r2SCAN run on ZrSn₂Se₅S, two-dimensional (2D) nanosheet finished: ionization energy = 6.33 eV
B3LYP run on monoclinic Sc₂AlIn₃N₆ (P2/m) (remark: doubtful: it includes the strain energy of another functional's geometry) finished: energy of mixing from ScInN2 and AlInN2 in the P2/m structure = 19.66 meV/atom